| Compound | Space group | System | Theory | Remark | Result |
|---|---|---|---|---|---|
| diamond cubic Si | Fd3̄m | substitutional tin adjacent to interstitial nitrogen, net spin 1 μB at charge 0 and 0 μB at charge -1, in a metastable form at charge 0 | DD-r2SCAN | - | mass-weighted displacement ΔQ between the charge states (0/-1) 2.44 amu^½ Å; largest displacement of an atom between the charge states (0/-1) 0.31 Å |
| zinc-blende GaAs | - | carbon on the arsenic site adjacent to an arsenic vacancy, net spin 1 μB at charge -1 and 0 μB at charge -2 | HSE06 | one charge is never the lowest (negative U); the pair isn't bound at some charges | mass-weighted displacement ΔQ between the charge states (-1/-2) 9.86 amu^½ Å; largest displacement of an atom between the charge states (-1/-2) 0.70 Å |
| HfO2 | Pca21 | N on O's site, on the O site with 4 Hf neighbours at a mean 2.18 Å, net spin 0 μB at charge +5 and 1 μB at charge +4, in a metastable form at charge +4 | r²SCAN | it has rearranged away from the named sites; one charge is never the lowest (negative U); an unsure charge correction; a lower structure may be missing | mass-weighted displacement ΔQ between the charge states (+5/+4) 9.12 amu^½ Å; largest displacement of an atom between the charge states (+5/+4) 1.13 Å |
| hexagonal La₂O₃ | - | fluorine on the oxygen site, on the O site with 6 La neighbours at a mean 2.73 Å, net spin 0 μB at charge +1 and 1 μB at charge 0 | r²SCAN | - | mass-weighted displacement ΔQ between the charge states (+1/0) 2.24 amu^½ Å; largest displacement of an atom between the charge states (+1/0) 0.09 Å |
| interstitial F near the interface of amorphous HfO2 on amorphous InGaZn4O7 | - | 4.6 Å into the amorphous HfO2 from interface 1, bonded to 2 Hf at charge +1, bonded to 3 Hf at charge -1 | HSE06 | one site in one model; a metastable level; includes a wider rearrangement of the stack; involves a charge at which the stack's own anions bond to each other; its depth differs with its charge; this method missed its lab check; includes rebonding | mass-weighted displacement ΔQ between the charge states (+1/0) 27.1 amu^½ Å |
| beta-Si₃N₄ | P6₃/m | phosphorus on the silicon site adjacent to a nitrogen vacancy, on the N site with 3 Si neighbours at a mean 1.74 Å, net spin 1 μB at charge +1 and 0 μB at charge 0 | HISS | one charge is never the lowest (negative U) | mass-weighted displacement ΔQ between the charge states (+1/0) 1.80 amu^½ Å; largest displacement of an atom between the charge states (+1/0) 0.20 Å |
| β-Ga2O3 | C2/m | interstitial H next to interstitial O, net spin 1 μB at charge 0 and 0 μB at charge -1, in a metastable form at charge 0 | HSE06 | one charge is never the lowest (negative U) | mass-weighted displacement ΔQ between the charge states (0/-1) 4.91 amu^½ Å; largest displacement of an atom between the charge states (0/-1) 0.55 Å |
| C-type Y₂O₃ | - | copper on the yttrium site, on the Y site with 6 O neighbours at a mean 2.28 Å, net spin 1 μB at charge +1 and 2 μB at charge 0, in a metastable form at charge 0 | DD-r2SCAN | - | mass-weighted displacement ΔQ between the charge states (+1/0) 2.33 amu^½ Å; largest displacement of an atom between the charge states (+1/0) 0.28 Å |
| zinc-blende ZnSe | F4̄3m | zinc vacancy, net spin 1 μB at charge +1 and 0 μB at charge 0 | DD-r2SCAN | the same atoms are lower as another defect | mass-weighted displacement ΔQ between the charge states (+1/0) 3.94 amu^½ Å; largest displacement of an atom between the charge states (+1/0) 0.26 Å |
| diamond-cubic Ge | Fd3̄m | substitutional arsenic adjacent to substitutional carbon, net spin 1 μB at charge 0 and 0 μB at charge -1 | r²SCAN | the pair isn't bound at some charges | mass-weighted displacement ΔQ between the charge states (0/-1) 1.34 amu^½ Å; largest displacement of an atom between the charge states (0/-1) 0.17 Å |
| bixbyite In2O3 | Ia-3 | Br on O's site, net spin 1 μB at charge +2 and 0 μB at charge +1 | HISS | - | mass-weighted displacement ΔQ between the charge states (+2/+1) 5.09 amu^½ Å; largest displacement of an atom between the charge states (+2/+1) 0.31 Å |
| wurtzite AlN | - | nitrogen self-interstitial, net spin 1 μB at charge -2 and 0 μB at charge -3 | DD-r2SCAN | one charge is never the lowest (negative U) | mass-weighted displacement ΔQ between the charge states (-2/-3) 2.07 amu^½ Å; largest displacement of an atom between the charge states (-2/-3) 0.34 Å |
| low quartz (SiO₂) | - | aluminum on the silicon site adjacent to an oxygen vacancy, net spin 1 μB at charge 0 and 0 μB at charge -1 | HSE06 | one charge is never the lowest (negative U) | mass-weighted displacement ΔQ between the charge states (0/-1) 2.81 amu^½ Å; largest displacement of an atom between the charge states (0/-1) 0.37 Å |
| interstitial O near the interface of amorphous ZrO2 on amorphous Al2O3 | - | 4.3 Å into the amorphous ZrO2 from interface 1, bonded to 1 O + 2 Zr at charge +2, bonded to 3 Zr at charge -2 | HSE06 | one site in one model; includes a wider rearrangement of the stack; the defect moves or rebonds away from this site; its depth differs with its charge; this method missed its lab check; includes rebonding | mass-weighted displacement ΔQ between the charge states (+2/0) 19.1 amu^½ Å |
| tetragonal SrTiO₃ | I4/mcm | titanium vacancy, net spin 1 μB at charge -3 and 0 μB at charge -4 | r²SCAN | one charge is never the lowest (negative U); one charge would lose its carrier to a band; depends on the cell's size; may include a distortion of the host itself | mass-weighted displacement ΔQ between the charge states (-3/-4) 2.97 amu^½ Å; largest displacement of an atom between the charge states (-3/-4) 0.24 Å |
| gallium on the silicon site near the interface of Si₃N₄ on polar-face GaN | - | 4.0 Å into the amorphous Si3N4 from interface 1, the Ga face, (0001), of GaN against Si3N4, at a site bonded to 4 N | HSE06 | one site in one model; its rebonding leaves an atom further out short of a bond; involves a charge at which the stack's own anions bond to each other; this method missed its lab check; includes rebonding | mass-weighted displacement ΔQ between the charge states (+1/-1) 10.7 amu^½ Å |
| 4H-SiC | - | scandium on the silicon site adjacent to the carbon self-interstitial, on the quasi-cubic site of Si, net spin 1 μB at charge 0 and 0 μB at charge -1, in a metastable form at charge -1 | DD-r2SCAN | - | mass-weighted displacement ΔQ between the charge states (0/-1) 1.10 amu^½ Å; largest displacement of an atom between the charge states (0/-1) 0.10 Å |
| extra O atom at an interstitial site near the amorphous HfO₂/amorphous SiO₂ interface | - | 3.4 Å into the amorphous HfO2 from interface 2, bonded to 2 O at charge +2, bonded to 4 Hf at charge -2 | HSE06 | one site in one model; a metastable level; not converged with the cell's size; its depth differs with its charge; this method missed its lab check; includes rebonding | mass-weighted displacement ΔQ between the charge states (+2/+1) 16.1 amu^½ Å |
| wurtzite ZnO | P63mc | Tc on Zn's site, net spin 2 μB at charge +3 and 1 μB at charge +2 | HISS | the spin is unsure | mass-weighted displacement ΔQ between the charge states (+3/+2) 2.06 amu^½ Å; largest displacement of an atom between the charge states (+3/+2) 0.09 Å |
| corundum (Al₂O₃) | - | indium on the aluminum site, net spin 1 μB at charge -1 and 0 μB at charge -2 | HISS | one charge is never the lowest (negative U) | mass-weighted displacement ΔQ between the charge states (-1/-2) 2.51 amu^½ Å; largest displacement of an atom between the charge states (-1/-2) 0.19 Å |
| cubic diamond (C) | - | oxygen–vacancy pair, net spin 1 μB at charge +1 and 2 μB at charge 0 | DD-r2SCAN | may be a broken-symmetry spin state | mass-weighted displacement ΔQ between the charge states (+1/0) 0.36 amu^½ Å; largest displacement of an atom between the charge states (+1/0) 0.05 Å |
| S on O's site near the interface of amorphous HfO2 on monolayer MoS2 | - | 1.4 Å into the amorphous HfO2 from interface 2, at a site bonded to 4 Hf | HSE06+D3(BJ) | one site in one model; a metastable level; includes a wider rearrangement of the stack; not converged with the cell's size; this method missed its lab check; includes rebonding | mass-weighted displacement ΔQ between the charge states (+2/+1) 16.6 amu^½ Å |
| cassiterite (SnO₂) | - | technetium on the tin site, net spin 2 μB at charge +1 and 3 μB at charge 0 | HSE06 | - | mass-weighted displacement ΔQ between the charge states (+1/0) 1.30 amu^½ Å; largest displacement of an atom between the charge states (+1/0) 0.09 Å |
| H interstitial near where Al₂O₃ meets the (0001) face of Al₀.₂₅Ga₀.₇₅N | - | 4.6 Å into the amorphous Al2O3 from interface 2, the N face, (000-1), of Al0.25Ga0.75N against Al2O3, bonded to 1 O at charge +1, bonded to 2 Al at charge -1 | HSE06 | one site in one model; its depth differs with its charge; this method missed its lab check; includes rebonding | mass-weighted displacement ΔQ between the charge states (+1/-1) 5.3 amu^½ Å |
| rock-salt MgO | - | titanium on the magnesium site, net spin 1 μB at charge +1 and 2 μB at charge 0 | HSE06 | - | mass-weighted displacement ΔQ between the charge states (+1/0) 1.15 amu^½ Å; largest displacement of an atom between the charge states (+1/0) 0.12 Å |
| 2H-WSe₂ | - | interstitial hydrogen, net spin 0 μB at charge +1 and 1 μB at charge 0 | HISS | - | mass-weighted displacement ΔQ between the charge states (+1/0) 4.17 amu^½ Å; largest displacement of an atom between the charge states (+1/0) 0.21 Å |
| wurtzite GaN | P63mc | P on N's site next to interstitial H, net spin 1 μB at charge 0 and 0 μB at charge -1, in a metastable form at charge 0 | HSE06 | one charge is never the lowest (negative U) | mass-weighted displacement ΔQ between the charge states (0/-1) 1.84 amu^½ Å; largest displacement of an atom between the charge states (0/-1) 0.20 Å |
| Ga vacancy near the Al₂O₃/Ga-terminated GaAs(001) interface | - | 0.1 Å into the GaAs from interface 1, the upper cation-terminated (001) face of GaAs against Al2O3, at a site bonded to 2 As + 3 O | HSE06 | one site in one model; includes a wider rearrangement of the stack; the defect moves or rebonds away from this site; not converged with the cell's size; this method missed its lab check; includes rebonding | mass-weighted displacement ΔQ between the charge states (+1/-1) 29.7 amu^½ Å |
| zinc-blende SiGe | F-43m | Cu on Si's site, an ordered alloy, net spin 0 μB at charge -1 and 1 μB at charge -2 | r²SCAN | the spin is unsure | mass-weighted displacement ΔQ between the charge states (-1/-2) 1.48 amu^½ Å; largest displacement of an atom between the charge states (-1/-2) 0.06 Å |
| interstitial O near the interface of amorphous HfO2 on amorphous InGaZnO4 | - | 0.7 Å into the amorphous InGaZnO4 from interface 2, bonded to 1 Hf + 1 In + 1 O at charge +1, bonded to 2 Hf + 1 In at charge -2 | HSE06 | one site in one model; one charge is only metastable; the glass itself may hold the carrier; this method missed its lab check; includes rebonding | mass-weighted displacement ΔQ between the charge states (0/-1) 7.7 amu^½ Å |
| rutile TiO2 | P42/mnm | Y on Ti's site, net spin 1 μB at charge 0 and 0 μB at charge -1 | HSE06 | depends on the cell's size | mass-weighted displacement ΔQ between the charge states (0/-1) 3.08 amu^½ Å; largest displacement of an atom between the charge states (0/-1) 0.24 Å |
| cubic CdTe | - | arsenic on the tellurium site, net spin 1 μB at charge 0 and 0 μB at charge -1 | HISS | one charge is never the lowest (negative U) | mass-weighted displacement ΔQ between the charge states (0/-1) 4.69 amu^½ Å; largest displacement of an atom between the charge states (0/-1) 0.29 Å |